Simulation summary

Pb3Ba [R-3m], after r2SCAN structural relaxation by PBEsol + Boltzmann transport with a constant relaxation time (remark: the same calculation in r2SCAN missed its lab check on Hall coefficients for a constant mean free path; so anisotropic that a polycrystal's value can lie far from the mean) → ordinary Hall coefficient for B ∥ a and ω_cτ ≪ 1 at 295 K (R_H < 0 for electrons) 4.27 ×10⁻¹⁰ m³/C, weak-field ordinary Hall constant at 295 K for a c-axis field (positive if hole-like) 0.784 ×10⁻¹⁰ m³/C, ordinary Hall coefficient R_0 in the weak-field limit at 295 K, averaged over directions (negative for electron-like carriers) 3.11 ×10⁻¹⁰ m³/C
thermal ALD of iridium on Ir(111) from (ethylcyclopentadienyl)(1,5-cyclooctadiene)iridium with consecutive O2 and CH3OH pulses, doses: 10 Pa for 2 s then 100 Pa for 10 s then 100 Pa for 10 s, with 5 s purges, cod: 1,5-cyclooctadiene by a mean-field microkinetic model on r2SCAN+rVV10//rev-vdW-DF2 (worse than guessing on published processes) (remark: this model missed its lab check; the model has no sink for the precursor's carbon, so any that stays limits growth; no growth of Ir; that may be false, as this functional puts deposition too far uphill) → net areal density of Ir atoms added per cycle at 400 °C 0.0058 atoms/nm²
dissociation of adsorbed CH3C(CH2)NH into adsorbed CH3C(CH2)N and H on Cu(111) by r2SCAN+rVV10//rev-vdW-DF2 (remark: not checked against measurements) → reaction energy with each species adsorbed separately 0.40 eV
gallium–osmium neutral-atom pair in isolation, lowest electronic state found, relative to the separated-atom limit by scalar-relativistic LDA (remark: not checked against measurements; lacks spin-orbit coupling, which matters here) → pair potential V(r) at r = 1 Å 169.1 eV, pair potential V(r) at r = 1.1 Å 104.7 eV, pair potential V(r) at r = 1.2 Å 65.20 eV, pair potential V(r) at r = 1.3 Å 40.61 eV, pair potential V(r) at r = 1.4 Å 25.03 eV, pair potential V(r) at r = 1.5 Å 14.57 eV
SiH2 adsorbed on Si-terminated TiSi2(111) (Strukturbericht C54) by rev-vdW-DF2 → net Bader charge of the adsorbate -0.10 e, ΔΦ_ads at an area of 1.36 nm² per adsorbate -0.06 eV, highest unscaled harmonic adsorbate frequency ω_max 2104 cm^-1
MgO(111) pre-fluorinated to 13.1 bridging F/nm², with 6.6 O/nm² subsequently replaced at 2 F per O, reaction O(surface) + 2 HF(g) → 2 F(surface) + H2O(g), surface unit cell of 0.92 nm² by RPBE//r2SCAN+rVV10 (remark: not checked against measurements; a rebuilt layer, which a real surface needn't reach) → average reaction energy from zero to this coverage -1.77 eV, interval-averaged reaction energy (coverage from 4.4/nm² to the current coverage) -2.00 eV
amorphous InGaZnO4, In atom (bonded to 6 O at 2.09 to 2.51 Å), defect-free, quenched sample 8 by r2SCAN (remark: such values missed their lab check, which had only other elements; a learned potential made the glass) → quadrupole coupling constant C_Q of ¹¹⁵In -269 MHz, electric-field-gradient (EFG) asymmetry η 0.78
monoclinic zirconium(IV) oxide, C interstitial (C(i)), charge +3, spin 1/2, about C1 symmetry, nucleus: Zr with 7 O at 2.03 to 2.25 Å and 1 C at 2.65 Å, 2.65 Å from the atom with the most spin by DD-PBE0 on HSE06 geometries (remark: this charge is never the stable one; the sign means little, as η is near 1) → quadrupolar coupling constant of ⁹¹Zr -35.8 MHz
bare W(110), tetrakis(dimethylamido)hafnium adsorbed on a full inhibitor layer of p-toluidine (bound by toluidine → C7H8N* + ½ H2; 2.0 per nm²), less one molecule per cell,, 1.48 nm² cell by transition-state theory on r2SCAN+rVV10 (remark: not checked against measurements; with estimated vibrations) → Arrhenius parameter E_a of molecular desorption at 250 °C 1.24 eV, log10 of the prefactor of molecular desorption in s⁻¹ at 250 °C 23.7, log10 of the rate constant for non-dissociative desorption in s⁻¹ at 150 °C 8.9, log10 of the rate constant for non-dissociative desorption in s⁻¹ at 250 °C 11.8
rocksalt-structured AlN with substitutional Sc at a cation fraction of 25%, relaxed lattice parameters and positions (zero stress), one Al36Sc12N48 SQS, no configurational averaging by HSE06 on r2SCAN+rVV10 geometries (remark: the same calculation in r2SCAN+rVV10 missed its lab check) → relative energy with respect to the wurtzite phase 125.5 meV per formula unit
non-crystalline Ga-Zn oxide of metal composition Ga:Zn = 5:1, O atom (bonded to 3 Ga and 1 Zn; to 2 Ga and 1 Zn without the defect; 2.50 Å from the defect) at interstitial H (charge -1; as H on metal; nearest metals Ga at 1.7 Å, Ga at 2.0 Å, Ga at 2.5 Å, Zn at 2.9 Å and Ga at 3.1 Å) by r2SCAN (remark: such values missed their lab check; a learned potential made the glass; usually not the lowest form at this charge) → ¹⁷O QCC (C_Q) 3.64 MHz, electric-field-gradient (EFG) asymmetry η 0.84
antipolar o-HfO2 (Pbca) containing 3.12% Y and 3.12% Gd on a cation basis plus compensating V_O on 1.56% of the O sublattice, relaxed lattice parameters and positions (zero stress), one Hf30YGdO63 SQS, no configurational averaging by r2SCAN+rVV10 → average effective coordination number of O 3.4, average first-shell bond length of O 2.135 Å
Rh [Fm-3m], B migration by the interstitial mechanism, path: the lowest for long-range travel by RPBE (remark: the same calculation in PBEsol missed its lab check) → activation volume for migration (positive when the barrier increases with pressure) 3.5 Å3, strain derivative of the migration barrier for biaxial strain in the (111) plane (tensile positive), minimum over orientations -162 meV/%, highest slope of migration energy vs. tensile biaxial strain in the (111) plane among hop orientations -49 meV/%, strain coefficient of the migration energy under uniaxial tension along [100] -21 meV/%
Ge–H bond scission by OH⁻(aq) in the Ge(GeH3)2F-H cluster model of germanium, 3 additional explicit water molecules, 1 M etchant, associative pathway, not the lowest path found by ωB97M-V/C-PCM//B3LYP-D4 (remark: this method missed its lab check; ωB97M-V's barriers for Ge and SiGe are far above those from measured etch rates) → effective activation Gibbs energy at 25 °C (maximum rise above the lowest preceding minimum, reactants included) 100.5 kJ mol⁻¹
3-layer stack of α-In2Se3 (fourfold side down) in AbBcA CbBaC AbBcA stacking, site letters run upward through the stack, cations lowercase and anions uppercase by LDA (remark: not checked against measurements; rough, as the gap is nearly or fully closed) → site-averaged electrostatic potential difference φ_2 − φ_1 (layers indexed bottom to top) -703.2 mV, site-averaged electrostatic potential difference φ_3 − φ_2 (layers indexed bottom to top) -663.9 mV
second transition state in the aqueous cleavage of the Ge-N bond of Ge(OH)3-NHGe(OH)3 (a cluster model of the oxidised surface of a nitride of Ge) by OH⁻, 3 further explicit waters, etchant at 1 mol/L, associative path; at this point: H transfer by ωB97M-V/SMD//B3LYP-D4 → Wiberg bond order between the central Ge and the leaving N 0.52, central Ge atomic charge (IAO) 1.68 e, intrinsic atomic orbital (IAO) charge of the departing nitrogen -0.98 e
elemental silicon [P6_3/mmc], substitutional Ga on the Si site at the I3 (T2) (0001) stacking fault, net charge -1 e by HSE06 on r2SCAN geometries (VASP) (remark: not checked against measurements) → ΔE_seg (site adjacent to the fault plane, nearest position, negative = segregation favored) 0.009 eV
Si dangling bond (back-bonded to two Ge and one O) near the HfO2/SiO2/Si0.75Ge0.25(001) interface with Si0.75Ge0.25 strained to Si, 0.4 Å into the Si0.75Ge0.25 from interface 4, the lower (001) face of Si0.75Ge0.25 against SiO2, total charge 0, reaction: among the atoms of Si• + H2S, a step that breaks Hf-S and forms Si-S and Hf-H by RPBE (remark: one path at one site in one model; a more direct path may be much lower; not checked against measurements) → energy of the transition state with respect to the neutral dangling bond plus free H2S 0.74 eV
TiN(111) capped by 1 ML O in the next-layer N positions, with one in three O bearing H, pyridine adsorbed, 0.93 nm² surface unit cell by r2SCAN+rVV10 → dipole moment change per cell upon adsorption (positive end outward = positive) 0.32 e Å, work function change upon adsorption -0.63 eV, ZPVE contribution to the adsorption energy 0.02 eV, adsorption entropy ΔS_ads at 250 °C and 1 bar, harmonic approximation -158 J/(mol K)
atomistic model 2 of the all-amorphous SiO2-on-InGaZnO4 stack, mean line of the regular Si atoms inside the amorphous SiO2 in a stack by r2SCAN ΔSCF on HSE06 geometries (remark: one small model of the interface) → Si 2p BE vs. amorphous InGaZnO4 VBM (calibrated to one measured line) 101.47 eV
a-Ga2O3, Ga atom (bonded to 5 O; 3.98 Å from the defect) at interstitial H (charge -1; as a hydroxyl; nearest metals Ga at 2.4 Å, Ga at 2.7 Å, Ga at 2.8 Å, Ga at 2.9 Å and Ga at 3.1 Å) by r2SCAN (remark: not checked against measurements; a learned potential made the glass; metals trap two of the electrons, and in HSE06 such forms are almost never as stable as charge +1; without the cell's charged background, about 0.2 eV higher per unit of positive charge; with the core hole its sign may differ) → initial-state Ga 1s binding energy relative to the average for gallium in the defect-free film 0.38 eV, initial-state Ga 1s core-level binding energy shift relative to the same atom in the defect-free structure -0.04 eV
amorphous In-Ga-Zn oxide (In:Ga:Zn = 4:2:3), O atom (bonded to 1 In, 1 Ga and 1 Zn; 2.98 Å from the defect) at an O vacancy holding one H (charge +1; as H on metal; the missing O was bonded to 1 In, 1 Ga and 1 Zn; nearest metals Ga at 1.9 Å, Zn at 2.3 Å, In at 2.6 Å, Zn at 3.0 Å and In at 3.5 Å) by HSE06 on r2SCAN geometries (remark: such values missed their lab check; a learned potential made the glass) → ¹⁷O QCC (C_Q) 4.49 MHz
Si-O bond breaking by HF(aq) in SiO2 modeled as a SiF3-OSiH3 cluster, associative pathway, 3 additional explicit waters, etchant concentration 1 mol/L by ωB97M-V/SMD//B3LYP-D4 (remark: this method missed its lab check; the change with temperature is unreliable) → effective activation Gibbs energy at 80 °C (maximum rise above the lowest preceding minimum, reactants included) 43.7 kJ mol⁻¹, log10 k (Eyring, per bond, k in s⁻¹, 80 °C, 1 M etchant) 6.4
the aqueous equilibrium [In(H2O)6]³⁺ + C2H3N ⇌ [In(C2H3N)(H2O)5]³⁺ + H2O, ligand, in any protonation state: acetonitrile by ωB97M-V/C-PCM//B3LYP-D4 with no outer waters (remark: the same calculation in ωB97M-V/SMD missed its lab check) → log stability constant (log₁₀ K) at 25 °C -0.2